Simulation summary

MgCd2Se3 [Cmc21] by PBEsol => volume 27 Å^3/atom
MgCd3O4 [P-43m, No. 215], -0.75% uniaxial strain along [110] by HSE12 => volume 15 Å^3/atom
NiAgGaAl [F-43m] by PBEsol => volume 14 Å^3/atom
Pb6MgSe7 [I4/mmm, No. 139] by PBEsol => volume 27 Å^3/atom
MgLiN [P4_2/mmc, No. 131] by PBEsol => volume 11 Å^3/atom
LaIn2Al2 [I4/mmm, No. 139] by vdW-DF3-opt2 => volume 24 Å^3/atom
Ta2NiAu [P4mm, No. 99] by r2SCAN => volume 16 Å^3/atom
V4TiC4 [I4/m, No. 87] by HSEsol+SOC => volume 10 Å^3/atom